{"compound": "Cu Σ7(111) twist GB", "method": "PET-MAD (a learned potential)", "grain-boundary energy γ_GB [J/m^2]": 0.37, "excess volume [angstrom]": 0.112}
{"compound": "GB in Ru with boundary plane (112̄1)", "method": "r2SCAN (on a learned potential's structure, coarse mesh, grain ang: 16, relaxed ang: 10)", "grain-boundary energy γ_GB [J/m^2]": 1.01}
{"compound": "Mo Σ9(114) grain boundary", "method": "PET-MAD (a learned potential)", "grain-boundary energy γ_GB [J/m^2]": 1.85, "excess volume [angstrom]": 0.221}
{"compound": "Rh Σ7(111) twist GB", "method": "PET-MAD (a learned potential)", "grain-boundary energy γ_GB [J/m^2]": 0.649, "excess volume [angstrom]": 0.114}